DFT results

compound; case; theory; remark; net reaction energy E_rxn (reference: molecule in vacuum and empty glass matrix, negative values favorable) [eV]
PSG with a 1:8 P:Si atomic ratio (modeled as Si32P4O74); reaction P=O + HF → P(F)-OH of one molecule with one P=O bond, at one 1.45 Å bond picked for a low transition state, with the attacked P bonded to 4 O, and the double bond's O to 1 P; rev-vdW-DF2 on r²SCAN+rVV10 geometries; "the same calculation in r2SCAN+rVV10 missed its lab check on reaction energies; the glass is a bond-switching model"; -0.19